{"formula": "Al2PAs", "sg": "P3m1", "case": "neutral As vacancy, under +1.2% of biaxial strain in the (0001) plane, 36-atom cell, from the pure elements", "xc": "PBE", "formation energy E_f [eV]": 4.0}